Computed values

crystal & system & theory & remark & result \\
\hline
otherwise H-covered Si(110) & reaction Cl* + H* → HCl(g) (recombinative desorption) at two bonded surface atoms (Ge-Cl and Ge-H), 1.25 nm² cell & r2SCAN+rVV10 & not checked against measurements & overall reaction energy, products separated 2.20 eV; ΔE_rxn (adsorbed products, before desorption) 1.92 eV; product desorption energy 0.29 eV \\
amorphous indium-zinc oxide (1:5 In:Zn) & O atom (bonded to 1 In and 3 Zn; 3.64 Å from the defect) at an O vacancy (charge +2; the missing O was bonded to 4 Zn; nearest metals Zn at 2.0 Å, Zn at 2.4 Å, Zn at 2.4 Å, Zn at 2.5 Å and Zn at 3.2 Å) & r²SCAN & not checked against measurements; a learned potential made the glass; includes a lasting rearrangement of the glass; without the cell's charged background, about 0.2 eV higher per unit of positive charge; with the core hole its sign may differ & initial-state contribution to the O 1s binding energy shift from the average over O atoms in the defect-free film 0.22 eV; change in the atom's initial-state O 1s binding energy on introducing the defect 0.21 eV \\
4H-SiC & nearest-neighbor Sc_Si–H_i pair, 4H polytype, charge 0, Cs symmetry, local vibrational mode: the 3rd highest of 4, a bend or wag of H across its bond to C & HSE06 at r2SCAN's lattice & may lie within the host's longitudinal optical band & ν_harm 994 cm-1 \\
chlorinated monoclinic HfO2(-111) at 2.3 terminal plus 6.9 bridging Cl per nm² & etch step *HfCl2 + *O + HF(g) + H2O(g) → *HfCl2-F + *O-H + H2O(g) (HF splitting its H-F bond over HfCl2 and O, with H2O as the proton's relay), at a site where one Hf atom starts bonded to O at 1.98, O at 2.03, O at 2.06, O at 2.17, O at 2.31, Cl at 2.42, Cl at 2.73 Å, 1.31 nm² cell & rev-vdW-DF2//r2SCAN+rVV10 & not checked against measurements; a barrierless path may exist; a better way to the gas may need less; a higher saddle may lie on the way; includes the strain of a crowded layer & overall barrier including desorption (largest rise from any state to a later one) 1.81 eV \\